First-principles data

| Formula | Space group | System | Theory | Remark | Result |
|---|---|---|---|---|---|
| Zn(C2H5)2 adsorbed on the Mo(110) surface precovered with 10.7 × 10^14 F atoms/cm² | - | 1.12 nm² cell | r2SCAN+rVV10//rev-vdW-DF2 | the same calculation in rev-vdW-DF2 missed its lab check on clean surfaces; the layer rearranges into a higher form than its reference, and a lower one may exist; an adsorbed state may be short-lived; it may split as it lands; the layer has a lower arrangement that the search missed | change in adsorbate binding energy from the clean surface (positive = weakened, negative = strengthened) 0.26 eV |
| O vacancy in the near-interface region of crystalline monoclinic HfO2(001) on amorphous SiO2 | - | 1.5 Å into the monoclinic HfO2 from interface 1 | TASK | one site in one model; the same calculation in HSE06 missed its lab check | CTL (+2/+1) relative to the m-HfO2 VBM 3.09 eV; CTL (+1/0) relative to the m-HfO2 VBM 3.77 eV; CTL (0/-1) relative to the m-HfO2 VBM 5.03 eV |
| tetragonal (P42/nmc) Hf0.5Zr0.5O2 with Mg on 3.12% of the cation sites and compensating vacancies on 1.56% of the O sites | - | clamped to the polar phase's (111) plane at 0% biaxial strain, in its own lowest orientation, one quasi-random Zr16Hf15MgO63 cell | r2SCAN+rVV10 | not checked against measurements | computed bandgap energy (counting any defect levels) 4.6 eV |
| Mo–O bond cleavage in MoO2(OH)-OMoO2OH (a cluster model of MoO3) by H2PO4⁻ in aqueous solution | - | 3 further explicit waters, etchant at 1 mol/L, a path on which the metal first binds the new group | B3LYP-D4/C-PCM | this method missed its lab check; the vibrations don't confirm a saddle; the metal has fewer neighbors than in many solids, so may react far more easily than its film; the metal may hold too few waters; ωB97M-V's barriers on metals are below measured ones; forms with a further bridge, which can be much lower, were left out | Gibbs free energy rise ΔG (25 °C, between the two barrier-defining points of ωB97M-V) 32.3 kJ/mol |
| the gas-phase dissociative electron attachment e⁻ + IrF5 → IrF4⁻ + F | - | - | CCSD(T)//ωB97X-D3(BJ) | not checked against measurements | thermodynamic threshold (T = 0 K) -2.46 eV |
| alpha-Al2O3 | R-3c | Mg_Al, charge 0, spin 1/2, about C1 symmetry, nucleus: Al with 6 O at 1.83 to 2.05 Å, 2.05 Å from the atom with the most spin | PBEsol on HSE06 geometries | the isotropic part lacks core polarization | ²⁷Al Fermi contact coupling A_iso -7.41 MHz; axial hyperfine coupling constant b of ²⁷Al with A∥ = a + 2b 0.38 MHz |
| substitutional hydrogen on an oxygen site, H_O, in amorphous indium gallium zinc oxide (In:Ga:Zn = 1:4:1) | - | - | DD-PBE0 | a learned potential made the glass; not checked against measurements; some of its traps are shallow in r2SCAN, and may ionise in a larger cell | spread (1σ) of the +1/-1 defect transition level over sites 0.25 eV; site-to-site variation (standard deviation) of the +1/-1 level, after any energetically favourable hop at each charge 0.25 eV |
| zinc-blende AlAs | F-43m | P on Al's site, neutral, 1e20 defects/cm³ | HSE06 (partly with r2SCAN force constants) + T-matrix and Boltzmann transport | the same calculation in r2SCAN missed its lab check; from a small supercell, whose images affect the defect strongly; the force constants are rough | mean inverse phonon lifetime at 0.5 THz from the defect mass difference alone 4.5e-05 ns⁻¹; mean inverse phonon lifetime at 1 THz from the defect mass difference alone 0.00081 ns⁻¹; mean inverse phonon lifetime at 1.5 THz from the defect mass difference alone 0.0051 ns⁻¹; mean inverse phonon lifetime at 2 THz from the defect mass difference alone 0.024 ns⁻¹; mean inverse phonon lifetime at 3 THz from the defect mass difference alone 0.26 ns⁻¹; mean inverse phonon lifetime at 4 THz from the defect mass difference alone 0.22 ns⁻¹ |
| zero-bias MIM junction of FE Hf0.5Zr0.5O2(111) (Pca2_1) with Ru(0001) on both sides | - | 6 cation planes thick, ordered alloy, hcp Ru strained to fit the film, abrupt single-domain model, polarization counted from cubic fluorite, with 1 O added for each outermost cation at its top interface | PBEsol on r2SCAN+rVV10 geometries | not checked against measurements | ΔΦBn (mean of top and bottom interfaces, up minus down polarization) -0.06 eV; energy of the up-polarized state relative to the down-polarized state -0.48 J m⁻² |
| Si(110)-H surface (one H on each top Si atom) at an adsorbed HCl coverage of 0.8 per nm² | - | 1.25 nm² cell | r2SCAN+rVV10 | a rebuilt layer, which a real surface needn't reach | avg. Bader partial charge prior to modification, surface Si binding 1 added Cl 0.67 e; mean Bader charge of surface Si bonded to 1 added Cl, after modification 0.50 e; avg. Si-Si back bond length, surface before modification, intact bonds, surface Si with 1 added Cl 2.346 Å; mean d(Si–Si) of intact back bonds, post-modification, surface Si with 1 added Cl 2.342 Å |
| Si3N4 | - | recoiling N atom, β-Si3N4 structure, on a threefold axis, bonded to 3 Si, 182-atom cell at 0 K, kicked along [-0.81 1 -0.19 -0.42], 18° from pointing at a bonded neighbour, on a line that passes 0.6 Å from the Si atom 1.6 Å ahead, one trajectory after a recoil of 32.6 eV | r2SCAN molecular dynamics | - | E_pot(t = 2.66 fs) − E_pot(perfect crystal) 9.19 eV; E_pot(t = 3.75 fs) − E_pot(perfect crystal) 17.52 eV; E_pot(t = 5.68 fs) − E_pot(perfect crystal) 14.48 eV; E_pot(t = 8.24 fs) − E_pot(perfect crystal) 6.91 eV; E_pot(t = 11.95 fs) − E_pot(perfect crystal) 13.29 eV; E_pot(t = 17.44 fs) − E_pot(perfect crystal) 15.14 eV |
| RuAl(110) substrate with the CsCl-type structure and a thin melt-quenched Si3N4 coating | - | layer of 49 atoms per nm², mean of 2 samples, 101 Å² surface cell | r2SCAN + Boltzmann transport | this method missed its lab check on pure metals; a learned potential made the layer | diffuse scattering fraction 1 - p (0 for specular scattering) 0.761; Δρ·d per surface, thick-film limit, averaged over current directions 8.30 μΩ cm nm; dρ/d(1/t) per surface in the thick-film limit, J ∥ [001] 4.55 μΩ cm nm; dρ/d(1/t) per surface in the thick-film limit, J ∥ [1-10] 12.05 μΩ cm nm |